Calculated properties

We ran r2SCAN + SOC on GePO3F [P21/c] and found that its valence spin splitting is 0.00 meV, its valence spin splitting coefficient α is 0.00 eV Å, its conduction spin splitting is 0.00 meV and its conduction spin splitting coefficient α is 0.00 eV Å.

We ran hybrid DFT (HSE06) on C10H12IN5O3 [P21] and found that its calculated band gap is 4.32 eV.

When CuV3(PO4)6 [R3] is calculated with DFT (r2SCAN), the magnetic moment is 0.00 μB per atom.

When Br2 Hf1 I4 In2 [C2/m, #12] is calculated with r2SCAN+rVV10, the calculated band gap is 2.17 eV.

When MgAg5Au4 [P-1] is calculated with DFT (r2SCAN), the nearest neighbours (Mg–Au) is 2.86 Å, the nearest neighbours (Ag–Au) is 2.87 Å, the nearest neighbours (Au–Au) is 2.87 Å and the nearest neighbours (Ag–Ag) is 2.88 Å.

When Al4 Ba2 Ir1 Pt1 [Amm2, #38] is calculated with DFT (r2SCAN), the states at the Fermi level per eV per atom of its element (Ba 5d) is 0.63, the states at the Fermi level per eV per atom of its element (Ir 5d) is 0.46, the states at the Fermi level per eV per atom of its element (Pt 5d) is 0.21 and the states at the Fermi level per eV per atom of its element (Al 3p) is 0.51.

We ran r2SCAN+U on MgFeAs2O7 [P21/c] and found that its electrons per atom (filled shells, Fe 3d) is 6.2, its band centre from the valence band top (filled shells, Fe 3d) is -3.21 eV, its electrons per atom (filled shells, As 4s) is 0.5, its band centre from the valence band top (filled shells, As 4s) is -10.59 eV, its electrons per atom (filled shells, As 4p) is 1.2 and its band centre from the valence band top (filled shells, As 4p) is -6.70 eV.

We ran r2SCAN+rVV10 on C10H16MgO14 [P2/m] and found that its mean Bader basin volume (Mg) is 4.5 Å³, its mean Bader basin volume (H) is 2.1 Å³, its mean Bader basin volume (C) is 8.0 Å³ and its mean Bader basin volume (O) is 16.8 Å³.

We ran DFT (r2SCAN) on Mn2Co3Zn3 [Pmmm] and found that its plasma frequency is 4.80 eV, its rms Fermi velocity is 6.21 ×10⁵ m/s, its resistivity times mean free path is 15.4 ×10⁻¹⁶ Ω m², its lowest plasma frequency is 4.31 eV, its highest plasma frequency is 5.55 eV and its resistivity times mean free path along best axis is 11.6 ×10⁻¹⁶ Ω m².

When Pd8CuGa2 [Immm] is calculated with DFT (r2SCAN), the colour CIELAB (L*) is 82, the colour CIELAB (a*) is 0.00, the colour CIELAB (b*) is 4 and the colour CIELAB (C*) is 4.

We ran r2SCAN+rVV10 on Cl11 K1 Tc2 [P-1, #2] and found that its mean Bader basin volume (K) is 20.5 Å³, its mean Bader basin volume (Tc) is 11.8 Å³ and its mean Bader basin volume (Cl) is 27.1 Å³.

We ran DFT (r2SCAN) on MgPt9Sb2 [P4/mmm] and found that its volume is 16.1 Å³ per atom.